DFT results

tetragonal Ba₄InMg₃Sr₈ [I4mm] by HISS+SOC => density of states within about 0.4 eV of the Fermi level 0.893 states/eV per atom
orthorhombic CN₂OSn₂ [Pccn], P incorporated on the O sublattice (P_O), 1 of 8 replaced by HSE06 => calculated widest gap near the Fermi level 1.926 eV, calculated gap between filled and empty levels 0.000 eV
Sn4Hg2S3Te3 [Pm] by mBJ => median energy of the optical transitions 2.594 eV
CeTeCl, (001) film, about 8 Å thick, with S for the outermost Te by r²SCAN => magnetic moment 0.33 μB/atom
Hf3Se [Cmcm], Sn substituting for Hf (15-fold site), 1 in 18 by PBEsol (remark: doubtful) => substitution energy 0.75 eV
tetragonal Al₃NiRu₂ (110) surface [P4/mmm], 8.4 Å thick layer by r2SCAN+rVV10 => work function 4.91 eV
BaPZn, (010)-oriented film, around 12 Å in thickness, indices relative to the ordered structure's axes, outermost Zn exchanged for Hg by r²SCAN => ionization potential 3.19 eV
triclinic Se₆TaZr₂ [P1̄] by SOGGA11 => density of states within about 0.4 eV of the Fermi level 0.330 states/eV per atom
trigonal Ag₂CaS₂ [P3̄m1] by WC => electron effective mass 0.14 m_e
PdSe6I2 [P-1], sheet, 1 layer by r2SCAN+D3(BJ) => hole mass (harmonic mean over directions) 1.036 m_e
orthorhombic MoTaW₂ [Imm2] by r2SCAN+SOC => formation energy -0.10 eV/atom
orthorhombic H₂INa₃ (100) surface [Immm], 8.6 Å thick layer by PBEsol => electron affinity 1.18 eV